Simulation summary

orthorhombic TaNb4Mo in Cmmm (-2% uniaxial strain along [100]) was studied in DFT-PBEsol, where its density of states within about 0.2 eV of the Fermi level equals 1.161 states/eV per atom, its energy relative to the unstrained cell equals 3.859 meV/atom and its uniaxial stress, positive in tension equals -3.515 GPa.
tetragonal NbMo4Pt2Al in P-4m2 was studied in SOGGA11, where its density of states within about 0.2 eV of the Fermi level equals 0.802 states/eV per atom.
Within DFT-HSE06, tetragonal CaRh2TlPb in I4mm (at 5 GPa) is found to have a density of states within about 0.2 eV of the Fermi level of 0.337 states/eV per atom.
Within PBEsol+SOC, CaAg3Ga in I4mm is found to have a density of states within about 0.2 eV of the Fermi level of 0.426 states/eV per atom.
Within DFT-HSE06, hexagonal Sc3Sn in P6_3/mmc is found to have a density of states within about 0.2 eV of the Fermi level of 1.168 states/eV per atom.
Within DFT (LDA), orthorhombic Mg6CuAl in Amm2 (remark: doubtful) is found to have a density of states within about 0.2 eV of the Fermi level of 0.303 states/eV per atom.
Within MS-B86bl, Cu is found to have a density of states within about 0.2 eV of the Fermi level of 0.296 states/eV per atom and a mean Fermi velocity of 10.98 10⁵ m/s.
Within r2SCAN-L, tetragonal YRh2NiB in P4/mmm is found to have a density of states within about 0.2 eV of the Fermi level of 0.069 states/eV per atom.
Within DFT-HSE06, WSn2 in I4/mcm is found to have a density of states within about 0.2 eV of the Fermi level of 0.291 states/eV per atom, a shear modulus (Hill average) of 101.5 GPa, a Young's modulus (Hill average) of 246.6 GPa, an elastic constant C11 of 280.8 GPa, an elastic constant C12 of 62.23 GPa and an elastic constant C13 of 72.20 GPa.
Within DFT-HSE06, orthorhombic Ta3Pb in Cmcm is found to have a density of states within about 0.2 eV of the Fermi level of 0.451 states/eV per atom.
tetragonal VIr2Zn in P4/mmm was studied in SCAN+rVV10, where its density of states within about 0.2 eV of the Fermi level equals 0.691 states/eV per atom and its mean Fermi velocity equals 5.305 10⁵ m/s.
trigonal RhCuAl in P-3m1 was studied in r2SCAN+SOC, where its density of states within about 0.2 eV of the Fermi level equals 0.468 states/eV per atom.
Within BEEF-vdW, orthorhombic V2TaSn in Cmcm (-2.25% biaxial strain in the (001) plane, other dimensions held) is found to have a density of states within about 0.2 eV of the Fermi level of 0.901 states/eV per atom, an energy relative to the unstrained cell of 20.68 meV/atom and a mean in-plane stress, positive in tension of -9.133 GPa.
Within DFT (LDA), rhombohedral InAl3N3As in R3m (+1.5% biaxial strain in the (0001) plane) is found to have a density of states within about 0.2 eV of the Fermi level of 0.144 states/eV per atom and a mean in-plane stress, positive in tension of 2.746 GPa.
PdSn2 in Fm-3m was studied in rSCAN, where its density of states within about 0.2 eV of the Fermi level equals 0.367 states/eV per atom and its mean Fermi velocity equals 10.18 10⁵ m/s.
orthorhombic Zr3VN4 in Pmm2 (on the lattice of Zr3TiN4) was studied in mBEEF, where its density of states within about 0.2 eV of the Fermi level equals 0.506 states/eV per atom.